DFT results

Q: What does PBEsol give for a neutral missing tellurium atom (site 5 of 6) in a sheet of Bi$_{2}$InSbTe$_{6}$ (20-atom host supercell) (remark: doubtful)?
A: The CBM depth below vacuum is 4.7 eV.

Q: What does PBEsol give for a neutral aluminum-on-carbon antisite defect (next to 6 Ti) in TiTaAlC (P$\bar{3}$m1) (32-atom host supercell)?
A: The mean radial shift ⟨Δr⟩ of the defect's first neighbours (negative if inward) is 0.250 Å and the largest host-atom relaxation distance is 0.250 Å.